Computed values

* hexagonal Ga1 La6 Sn2 (P$\bar{6}$2m): PBEsol (remark: without LO-TO splitting) highest zone-center phonon 215 cm⁻¹
* tetragonal Ge2 Pt2 Y1 (P4/nmm): SevenNet-l3i5 (machine-learned potential) (remark: doubtful: it relaxed to a cell whose proportions differ from the given one's by over 8%; without LO-TO splitting) highest zone-center phonon 252 cm⁻¹
* monoclinic In5 P4 Sb1 (Cm): SevenNet-0 (machine-learned potential) (remark: without LO-TO splitting) highest zone-center phonon 317 cm⁻¹
* monoclinic Cl1 Fe1 O2 Sr1 (C2/m): PBEsol (remark: not the ground state; without LO-TO splitting) highest zone-center phonon 595 cm⁻¹
* rhombohedral Ti1 W6 (R$\bar{3}$): EAM (force field) (remark: without LO-TO splitting) highest zone-center phonon 285 cm⁻¹
* trigonal Au2 Ga2 Mg1 Sr1 (P$\bar{3}$m1): PET-OMat-S (machine-learned potential) (remark: without LO-TO splitting) highest zone-center phonon 202 cm⁻¹
* orthorhombic Ga2 Pt1 Zr1 (Pnma): PBEsol (remark: without LO-TO splitting) highest zone-center phonon 260 cm⁻¹
* Ti6AuGa5 (Immm): PBEsol (remark: without LO-TO splitting) highest zone-center phonon 288 cm⁻¹
* monoclinic Br4 F2 Rb2 Ta1 (C2/m): PET-MAD-S 1.6 (machine-learned potential) (remark: without LO-TO splitting) highest zone-center phonon 589 cm⁻¹
* tetragonal Cu4 Ru1 Y5 (P4/mmm): PBEsol (remark: without LO-TO splitting) highest zone-center phonon 203 cm⁻¹
* tetragonal Al1 In3 Pd4 (P4/mmm): SevenNet-0 (machine-learned potential) (remark: without LO-TO splitting) highest zone-center phonon 258 cm⁻¹
* Co4Pt (I4/m): PBEsol (remark: without LO-TO splitting) highest zone-center phonon 253 cm⁻¹
* monoclinic Cd1 Ge2 Na6 (C2/m): PET-OMat-S (machine-learned potential) (remark: without LO-TO splitting) highest zone-center phonon 210 cm⁻¹
* Mg2La3Pt2AuIn (Amm2): MACE-MPA-0 (machine-learned potential) (remark: without LO-TO splitting) highest zone-center phonon 233 cm⁻¹
* Zr6C2N (P42/mnm): PET-OMAD-S (machine-learned potential) (remark: without LO-TO splitting) highest zone-center phonon 602 cm⁻¹
* Sc4Ir2Si (R-3m): MACE-MPA-0 (machine-learned potential) (remark: without LO-TO splitting) highest zone-center phonon 268 cm⁻¹